IF [C2/c] by r²SCAN => density 4.21 g/cm³, energy above competing phases 287 meV/atom, cohesive energy 1.79 eV/atom
RbIrSe₂ [R3̄m, No. 166] by GGA-PBE => density 7.34 g/cm³, energy above competing phases 2 meV/atom, cohesive energy 3.93 eV/atom
Ag₃AuBr₆ [P2/m, No. 10] by HSEsol => density 6.06 g/cm³, energy above competing phases 60 meV/atom
Ba2GaSi3 [Pmm2] by r²SCAN => density 4.59 g/cm³, energy above competing phases 22 meV/atom, cohesive energy 3.97 eV/atom, states at Fermi level 0.42 per eV per atom
CaBeSi [P6₃/mmc, No. 194] by GGA-PBE => density 2.25 g/cm³, energy above competing phases 26 meV/atom, cohesive energy 3.74 eV/atom, states at Fermi level 0.28 per eV per atom
NiCr₃O₆ [P1, No. 1] by r2SCAN+U => density 5.35 g/cm³
Ca₂Ir₆Pt₃B₆ [C222, No. 21] by r²SCAN => density 13.10 g/cm³, cohesive energy 6.48 eV/atom, states at Fermi level 0.18 per eV per atom
K2CoH7 [Imm2] by GGA-PBE => density 1.74 g/cm³, energy above competing phases -103 meV/atom, cohesive energy 2.45 eV/atom
K2MnI4 [I-42m] by r2SCAN+U => density 2.55 g/cm³, energy above competing phases 76 meV/atom
AuTeCl [P21/c] by r2SCAN+rVV10 => density 7.42 g/cm³, energy above competing phases -2 meV/atom, cohesive energy 2.94 eV/atom
Sc₃AlHf₃O₁₂ [R3, No. 146] by GGA-PBE => density 6.89 g/cm³, energy above competing phases 22 meV/atom, cohesive energy 7.23 eV/atom
BaAl₂Si₂ [I4/mmm, No. 139] by r²SCAN => density 3.56 g/cm³, energy above competing phases 10 meV/atom, cohesive energy 4.07 eV/atom, states at Fermi level 0.21 per eV per atom
TlLuTe₂ [R3̄m, No. 166] by r2SCAN+rVV10 => density 7.94 g/cm³, energy above competing phases -51 meV/atom [lab value: density = 7.73 g/cm³ (α-NaFeO2 type, X-ray density)]
NbS₂Cl₂ [C2/m, No. 12] by GGA-PBE => density 2.82 g/cm³, energy above competing phases -33 meV/atom, cohesive energy 4.26 eV/atom [lab value: NbS2Cl2 (monoclinic, C2/m): density = 3.45 g/cm³ (X-ray density)]
La2IrSi [Amm2] by r²SCAN => density 8.18 g/cm³, cohesive energy 5.74 eV/atom, states at Fermi level 0.85 per eV per atom
Ti₂InB₂ [P6₃/mmc, No. 194] by r²SCAN => density 5.98 g/cm³, energy above competing phases -26 meV/atom, cohesive energy 5.63 eV/atom, states at Fermi level 0.30 per eV per atom